DFT results

Li2Si2O5·10H2O (C2) | DFT-HSE06 | calculated lowest direct bandgap 6.95 eV
tetragonal NbMn2 (#139), (116) face | r²SCAN+rVV10 | WF 3.9 eV
monoclinic Re2RuZn2P3 (#6) | r²SCAN+rVV10 | enthalpy of formation -0.2 eV atom⁻¹
triclinic TeSO (#2) | r²SCAN+rVV10 | volume per atom 22 Å³ per atom
tetragonal Ti4MnBi2 (#140) | DFT-r2SCAN | density 7.87 g/cm³ | formation energy ΔEcp relative to the most competing phases -75 meV per atom | crystal binding energy relative to isolated atoms 4.09 eV atom⁻¹ | electronic density of states at the Fermi level N(EF) 0.38 per eV per atom
monoclinic Mn2IrO6 (#14) | r²SCAN+U | enthalpy of formation -1.6 eV atom⁻¹
orthorhombic KBiRe2O6 (#31) | r²SCAN+rVV10 | largest site-resolved magnetic moment 1.07 μB | magnetisation μ0M 0.00 T
orthorhombic CaBi2SiO6 (#19) | r²SCAN+rVV10 | enthalpy of formation -2.3 eV atom⁻¹